Q: What does isotropic Eliashberg theory in PBEsol give for Ra3ThHg4 (space group P4/mmm)?
A: The isotropic Migdal–Eliashberg critical temperature is 0.3 K.

Q: What does Eliashberg theory (on r²SCAN's linear response, with PBEsol's spin-orbit correction) give for HfRuP (space group P-62m) (spin-orbit: if heavy)?
A: The isotropic Migdal–Eliashberg critical temperature is 16.2 K, the r2SCAN superconducting critical temperature from the anisotropic Eliashberg equations with any spin–orbit coupling (SOC) correction applied is 17.6 K, the electron-phonon coupling constant λ is 1.51, the logarithmic moment ω_log of the Eliashberg spectral function at the r2SCAN level, after any spin-orbit correction is 12.8 meV, the electronic heat capacity coefficient calculated with r2SCAN, after any correction for spin-orbit interaction is 12.83 mJ/(mol K²) and the r2SCAN London penetration depth λL in the clean limit, including any SOC correction is 104 nm.
In experiments on it, the superconducting temperature is 13 K (hexagonal Fe2P type).

Task: estimate the isotropic Eliashberg theory in r²SCAN result for RhSr2 (space group #87) (spin-orbit: if heavy).
Answer: isotropic Migdal–Eliashberg critical temperature 0.0 K

Task: estimate the isotropic Eliashberg theory in r²SCAN result for Ga2Mo2C (space group #194).
Answer: isotropic Migdal–Eliashberg critical temperature 0.0 K